With r2SCAN+SOC, we obtain for Zr8CuRuRh2 (I4/mmm) a formation enthalpy of -0.44 eV per atom.
With GGA-PBEsol, we obtain for Ta3V2N5 (P-6m2) a second-order elastic constant C33 of 874.0 GPa, a second-order elastic constant C44 of 247.5 GPa, a Hill-averaged Poisson ratio of 0.210, a polycrystalline longitudinal sound velocity of 7.553 km/s, a transverse elastic wave velocity in the polycrystal of 4.576 km/s and a Debye temperature derived from elastic moduli of 703.7 K.
Calculations on Pd8Zn (I4/mmm) with GFN1-xTB (tight binding) (remark: without LO-TO splitting) yield a highest-frequency Γ mode without LO–TO splitting of 162 cm^-1.
With PET-OMAD-S (machine-learned potential), we obtain for M'-type LuTaO4 (remark: doubtful: this method may have relaxed the cell to another structure than the given one) a G_H of 54.36 GPa and a Hill Young's modulus E_H of 142.1 GPa.